Computed values

With rev-vdW-DF2, we obtain for a sheet of Hf3VTe8 (R-3m) (2 layers) (remark: doubtful) a net moment of 0.1 μB per atom.